Simulation summary

[r2SCAN+D3(BJ)] VNbO5 in P4/nmm, #129 (remark: doubtful): electron band mass = 1.57 m_e
[EAM (force field)] Zr3Fe2Cu in Cmmm, #65: Hill-averaged shear modulus G_H = 51.95 GPa, Young's modulus (Voigt–Reuss–Hill average) = 138.1 GPa, Poisson's ratio ν_H in the Hill approximation = 0.329, longitudinal sound velocity v_l (polycrystalline) = 5.095 km/s, polycrystalline shear wave velocity = 2.572 km/s, Debye temperature from elastic constants = 342.0 K
[DFT (r2SCAN)] Au3VTe4 in P-42m, #111: ΔH_f = -0.10 eV atom⁻¹
[MGGAC] BiAsS3 in R3m, #160, lattice fixed to that of BiAsSe3: theoretical energy band gap = 0.97 eV
[hybrid DFT (HSE06)] Pb2H2Cl4 in P2_1/c, #14: theoretical E_g (direct) = 1.970 eV, hole conductivity effective mass (directional harmonic mean) = 1.177 m_e
[hybrid DFT (HSE06)] SnHgZn2S4 in I-42m: theoretical energy band gap = 1.91 eV
[DFT (r2SCAN)] HfCrNb2C4 in C2/m, #12 (remark: doubtful: it includes the strain energy of another functional's geometry): ΔH_f = -0.59 eV atom⁻¹
[AM05] La2FeIn in P4/mmm: total magnetic moment per atom = 0.28 Bohr magnetons per atom
[DFT (r2SCAN)] Mg6AgGa2 in P-62m, #189: ΔH_f = -0.15 eV atom⁻¹
[optB88-vdW] Pb4GeSe5 in I4, #79: electron band mass = 0.30 m_e
[DFT (r2SCAN)] CsIO3 in R3m, -0.8% biaxial strain in the (0001) plane (remark: without LO-TO splitting): highest optical phonon frequency at Γ = 771 cm^-1
[BEEF-vdW] Ca3AsBrCl2 in P4/mmm, #123: atomic volume = 29.1 Å3/atom
[LAK] Mo2S3 in P2_1/m, #11, uniaxially strained by +1.5% along [010]: near-Fermi-level density of states (DOS, window half-width ≈ 0.2 eV) = 0.402 states/eV per atom
[DFT (r2SCAN)] PbSnTeSe in Pmm2, #25, uniaxially strained by -1% along [100]: atomic volume = 31.7 Å3/atom
[TASK] Cs3AlF6 in I4/mmm (remark: doubtful): electron band mass = 1.40 m_e
[HSE12] PtPdSi2 in P4/mmm, #123 (remark: doubtful: it includes the strain energy of another functional's geometry): ΔE (vs. Fm-3m phase) = 32.72 meV atom⁻¹
[r2SCANh] zincblende BeTe, under +6.75% shear between [110] and [001]: theoretical E_g (direct) = 3.779 eV, strain-induced change in total energy = 17.05 meV atom⁻¹, tangential stress = 3.585 GPa [measured: unstrained BeTe (F-43m): smallest direct gap = 4.1 eV (298 K)]
[MACE-MPA-0 (machine-learned potential)] Pd5Au in Cmmm, #65 (remark: without LO-TO splitting): highest optical phonon frequency at Γ = 185 cm^-1
[DFT (r2SCAN)] SiO2 in I41/amd, +1% uniaxial strain along [100], other dimensions held: strain-induced change in total energy = 0.996 meV atom⁻¹, uniaxial stress σ (positive in tension) = 1.600 GPa
[hybrid DFT (HSE06)] MgPo in F-43m, #216: electron band mass = 0.11 m_e
[DFT (PBEsol)] SrMnWO6 in P312: largest local spin magnetic moment μ_spin = 2.704 μ_B, magnetocrystalline anisotropy energy (positive for an easy axis) = 0.013 meV atom⁻¹, uniaxial magnetocrystalline anisotropy constant K_u (positive for easy axis) = 0.151 MJ/m³, orbital contribution to the magnetic moment of the most magnetic element = -0.023 μ_B
[TASK] 3R-NbS2, uniaxially strained by +2% along [11-20] (remark: doubtful: the average over energy may be far from the value at the Fermi level itself, and can even change the other way): near-Fermi-level density of states (DOS, window half-width ≈ 0.2 eV) = 0.891 states/eV per atom
[DD-r2SCANH] LiBaCa3B3N6 in R-3m, on the lattice of LiBaSr3B3N6: theoretical energy band gap = 4.14 eV
[DFT (r2SCAN)] SrNiCl6 in R-3, #148: electron band mass = 2.13 m_e